r²SCAN gives InSr on amorphous SiO2 (remark: a learned potential made the glass) a WF_eff of 2.89 eV, a vacuum work function of the separated metal slab of 2.48 eV and an unrelaxed interfacial separation energy per unit area of 1.99 J/m^2. r2SCAN with HSE06 band edges predicts that Al on BP(001) (remark: this method failed a lab check: a barrier's change between two contacts on one III–V crystal; this method failed a lab check: a barrier's change between two nitrides or other such compounds on Si or Ge) has a Schottky barrier Φn of 0.854 eV and a Schottky barrier Φp of 1.09 eV. r2SCAN+rVV10 predicts that Fm-3m Al(110) on R-3m PtCoO2(01-12), fit 3 has an interfacial work of separation of 2.78 J/m^2, a shortest interatomic distance across the interface of 1.83 Å and a work function difference (Al minus PtCoO2) of -0.848 eV. r2SCAN+rVV10 predicts that Fm-3m Pt(110) on C2/m Hf2Te(001) has an interfacial work of separation of 3.43 J/m^2, a shortest interatomic distance across the interface of 2.56 Å and a work function difference (Pt minus Hf2Te) of 2.05 eV. r2SCAN+rVV10 with HSE06 band edges predicts that ZnTe(110) (F-43m) covered by Mg3Nb6O11(11-20) (P-3m1) has a VBM of Mg3Nb6O11 relative to ZnTe of 0.678 eV and a CBM of Mg3Nb6O11 relative to ZnTe of -0.174 eV. r2SCAN+rVV10 with HSE06 band edges predicts that Pt(001) bonded to BaO-terminated BaZrO3(001) has a Schottky barrier Φn of 2.06 eV. r2SCAN+rVV10 predicts that P-3m1 PtSe2(0001) on C2/m TaTe2(20-1) has an interfacial work of separation of 0.380 J/m^2, a shortest interatomic distance across the interface of 3.52 Å and a work function difference (PtSe2 minus TaTe2) of 0.0102 eV. r²SCAN gives Mo2Si in I4/mcm an average volume per atom of 14.4 A^3/atom. r2SCAN+rVV10 with HSE06 band edges gives a film of LaPd3(111) (Pm-3m) on LiNbO2(0001) (P6_3/mmc) (remark: this method failed a lab check: a barrier's change between two metals on one substrate) a Schottky barrier Φn of 2.10 eV and a Schottky barrier Φp of 0.259 eV. r2SCAN+rVV10 gives Pm-3m BaSnO3(100) on P4mm BaTiO3(100) an interfacial work of separation of 2.77 J/m^2, a shortest interatomic distance across the interface of 1.98 Å and an interfacial dipole of -3.12 eV. r2SCAN+rVV10 gives ThNi2(10-10) (P6/mmm) deposited on Nb5Te4(110) (I4/m), fit 3 an interfacial work of separation of 2.08 J/m^2, a shortest interatomic distance across the interface of 2.39 Å and a work function difference (ThNi2 minus Nb5Te4) of 0.737 eV. r2SCAN+rVV10 predicts that BiO2(100) (C2/c) deposited on Si3N4(10-10) (P31c) has an interfacial work of separation of 1.84 J/m^2, a shortest interatomic distance across the interface of 1.61 Å and an interfacial dipole of -1.55 eV. r2SCAN+rVV10 gives Al(100) (Fm-3m) deposited on CuInSe2(110) (I-42d), fit 2 a shortest interatomic distance across the interface of 2.39 Å and an interfacial dipole of -0.299 eV. r2SCAN+rVV10 with HSE06 band edges gives HfZrO4(001) (P2_1) [ferroelectric hafnia (100)] covered by BaBr2(100) (Pnma) a VBM of BaBr2 relative to HfZrO4 of 0.744 eV and a CBM of BaBr2 relative to HfZrO4 of 0.216 eV. r2SCAN+rVV10 gives Pt2Si(112) (I4/mmm) deposited on Ru(10-10) (P6_3/mmc), fit 3 an interfacial work of separation of 4.77 J/m^2, a shortest interatomic distance across the interface of 2.38 Å and a work function difference (Pt2Si minus Ru) of 0.444 eV. r2SCAN+rVV10 predicts that Nb2AlC(0001) (P6_3/mmc) deposited on GeS(100) (Pnma) (remark: this method failed a lab check: work of separation) has an interfacial work of separation of 2.73 J/m^2.